DFT results

DFT-HSE06 run on tetragonal rutile tin dioxide, indium-aluminum pair (In_{Sn}–Al_{Sn}), charge -1, spin 1/2, about Cs symmetry, nucleus: Sn with 6 O at 2.06 to 2.10 Å, 3.56 Å from the atom with the most spin (remark: the isotropic part lacks core polarization) finished: ¹¹⁹Sn isotropic hyperfine parameter = 22.2 MHz, anisotropic ¹¹⁹Sn hyperfine coupling constant b (A∥ = a + 2b) = -0.45 MHz